Computed values

harmonic transition-state theory on r2SCAN+rVV10//rev-vdW-DF2 run on CH3OH* + F* → CH3O* + HF* on Ru(0001) predosed to 11.8 F per nm², 1.02 nm² surface supercell (remark: the same calculation in rev-vdW-DF2 missed its lab check on clean surfaces' barriers; an adsorbed state may be short-lived; only an estimate, as no saddle converged) finished: 300 °C reverse rate constant per site at unit coverages, log10(k/s⁻¹) = 2.9
harmonic transition-state theory on optB88-vdW//rev-vdW-DF2 run on reaction Ir(Cp)* + O* → Ir(cyclo[CCHCHCHCH])* + OH* on Ir(111) (remark: the same calculation in rev-vdW-DF2 missed its lab check on barriers; an adsorbate's ring lies on the surface, and has nearly left its metal) finished: 300 °C reverse rate constant per site at unit coverages, log10(k/s⁻¹) = 6.2
harmonic transition-state theory on optB88-vdW//rev-vdW-DF2 run on reaction Rh(CH2CHCHCH2)(Cp)* → Rh(Cp)* + CH2CHCHCH2* on Rh(100) (remark: the same calculation in rev-vdW-DF2 missed its lab check on barriers; it probably has a faster way to split) finished: 300 °C reverse rate constant per site at unit coverages, log10(k/s⁻¹) = 1.8, log10 of the reactive sticking probability at 300 °C = 0.0
harmonic transition-state theory on RPBE//rev-vdW-DF2 run on bond scission in adsorbed SiH2F2 yielding SiH2F* + F* on the Ni/Si termination of NiSi(010) (Miller indices for b < a < c) (remark: a bond is so stretched that an adsorbate may be little more than its pieces) finished: 300 °C reverse rate constant per site at unit coverages, log10(k/s⁻¹) = 1.8